Simulation summary

rev-vdW-DF2 predicts that CCCCC* → CCCC* + C* on Mo(321) (remark: not checked against measurements) has a ΔEr (each adsorbed species calculated separately) of 0.04 eV.

rev-vdW-DF2 gives CH3C(O)O* + O* -> CH2C(O)O* + OH* on Ru (10-15) (remark: not checked against measurements) a ΔEr (each adsorbed species calculated separately) of 0.55 eV.

RPBE//rev-vdW-DF2 gives decomposition of adsorbed CH2NH to adsorbed CH2 and adsorbed NH on the Co(0001) surface (remark: not checked against measurements) a ΔEr (each adsorbed species calculated separately) of -0.24 eV.

r2SCAN+rVV10 gives the reaction [CH3O3S]* + MoO2Cl2 → Cl* + [CH3O3S]MoO2Cl at a full inhibitor layer of methanesulfonic acid (bound by MeSO3H + OH* → CH3SO3* + H2O; 3.4 per nm²) on OH-terminated amorphous SiO2 (4.1 OH nm⁻²) (1.45 nm² of surface per supercell) (remark: not checked against measurements; one patch of a glass that a learned potential made; the slab has a lower form) a ΔEr for forming the adsorbed products from the non-interacting reactants of -0.09 eV and an overall energy change of reaction from isolated reactants to isolated products of 0.66 eV.

optB88-vdW//rev-vdW-DF2 predicts that Rh(CH2CHCH2)3* + O* -> Rh(CH2CHCH2)2(CH2CHCH)* + OH* on Rh (111) (remark: this method puts whole depositions too far uphill) has a ΔEr (each adsorbed species calculated separately) of -1.96 eV.